Within DFT-r2SCAN, Na2 Se2 Zn1 in Ibam, no. 72 is found to have an electric field gradient (EFG) Vzz at sodium nuclei of -0.73 ×10²¹ V/m², a quadrupole asymmetry parameter for sodium of 0.45, a Na quadrupolar coupling magnitude of 1.85 MHz, a highest Na NQR frequency of 0.954 MHz, an electric field gradient (EFG) Vzz at zinc nuclei of 0.60 ×10²¹ V/m² and a quadrupole asymmetry parameter for zinc of 0.97. Within DFT-r2SCAN, Zr2TlC in P63/mmc is found to have a N_4d(EF) of Zr in states/(eV·Zr atom) of 0.42, a N_6s(EF) of Tl in states/(eV·Tl atom) of 0.033, a N_6p(EF) of Tl in states/(eV·Tl atom) of 0.16 and a N_2p(EF) of C in states/(eV·C atom) of 0.036.